Simulation summary

Formula & Space group & Case & experiment & Theory & Remark & Result \\
\hline
(010) Hg2ZnTe3 surface & Imm2 & 6.9 Å thick layer & - & PET-OMat-S (machine-learned potential) & - & surface energy 0.13 J/m² \\
TiNiCu & I4mm & - & - & DFT-PBE & - & lattice constant a 3.135 Å; lattice constant c 7.932 Å \\
(0001) hcp Ni surface & - & 12.1 Å thick layer & Ni (Fm-3m): mean surface energy 1.86 J/m² (in ultra high vacuum or helium) & DFT-PBEsol & - & surface energy 2.24 J/m² \\
GeTiO3 & R-3 & 2D slab, 1 ML & - & DFT (LDA) & - & ionization potential 5.93 eV \\
InGaS2 & P-6m2 & neutral antisite In on the Ga sublattice, 32-atom supercell, referenced to the pure elements & - & PBE+D3(BJ) & - & formation energy 0.27 eV \\
Cd3ZnS4 & P-43m & In substituting for Zn, 25% In & - & DFT (LDA) & - & lattice constant a 5.703 Å; mean distance from the doped site to its 4 nearest neighbours 2.506 Å; change in volume per atom 2.666 % \\
MoSeTe & - & Br-on-Te substitution (site 1 of 2) in a sheet, with 25% bromine & - & r2SCAN+SOC & doubtful & work function 4.95 eV \\
Ga5PAs4 & Cm & Si-on-As substitution (site 1 of 4), 1 out of 20 & - & PET-OMat-S (machine-learned potential) & - & substitution energy 1.02 eV \\